Computed values

MoReS2Se2 (P-6m2), +1% biaxial strain in the (0001) plane by rev-vdW-DF2 → density of electronic states g(E) within roughly 0.2 eV on either side of the Fermi level 0.461 states/eV per atom, ΔE vs. the undeformed cell 1.989 meV per atom, mean in-plane stress σ∥ (positive = tensile) 1.560 GPa
Ta₃W₃N₄ (P4mm, tetragonal), +2.25% uniaxial strain along [001], other dimensions held by r²SCAN+rVV10 → density of electronic states g(E) within roughly 0.2 eV on either side of the Fermi level 0.256 states/eV per atom